First-principles data

- TaV5 (P-3m1): DFT (r2SCAN) (remark: doubtful) ωp ∥ c 6.386 eV
- Be2SnGeAs4 (I-4), (001) plane strained biaxially by +1%: PET-OMat-S (machine-learned potential) softest optical mode frequency at q = 0 (negative if unstable) 85.86 cm-1
- BeZnTe2 (Pmc21): PBE0 theoretical electronic band gap 3.16 eV
- V3Si2 (P4/mbm): hybrid DFT (HSE06) DOS within ~0.2 eV of EF 0.532 states/eV per atom
- Sn3Si2Ge4C3 (Cm): hybrid DFT (HSE06) mean atomic volume 18.7 A^3/atom
- RhCu2Ga (P4/mmm), +1% uniaxial strain along [110]: hybrid DFT (HSE06) DOS within ~0.2 eV of EF 0.167 states/eV per atom, ⟨vF⟩ 8.536 10⁵ m/s, elastic strain energy 0.962 meV atom⁻¹, uniaxial stress (tension positive) 2.493 GPa
- RuNiCu (P3m1): optB88-vdW DOS within ~0.2 eV of EF 1.173 states/eV per atom, ⟨vF⟩ 3.074 10⁵ m/s
- Nb2IrCo3 (R-3m): DFT (PBEsol) (remark: without LO-TO splitting) highest phonon wavenumber at q = 0 (without LO–TO splitting) 355 cm-1